compound  space group  functional  remark  mixing energy relative to Co₂C and Co₂B in the Pnnm structure [meV/atom]  polycrystalline Poisson's ratio ν (Hill average)  polycrystalline P-wave velocity [km s⁻¹]  polycrystalline transverse sound velocity [km s⁻¹]  Debye temperature from elastic constants [K]
Co₈BC₃  C2/m  DFT-PBEsol  doubtful: it relaxed to a cell whose proportions differ from the given one's by over 8%  15.38  0.334  7.193  3.588  578.9